Computed values

CdZn<sub>3</sub>Se<sub>2</sub>Te<sub>2</sub> in #156 was studied in LDA (remark: doubtful), where its isotropic shear modulus μ (Hill approximation) equals 18.65 GPa, its modulus of elasticity (Hill average) equals 50.45 GPa, its elastic tensor component C<sub>11</sub> equals 78.44 GPa, its elastic tensor component C<sub>12</sub> equals 49.80 GPa, its elastic tensor component C<sub>13</sub> equals 36.35 GPa and its elastic tensor component C<sub>33</sub> equals 113.0 GPa.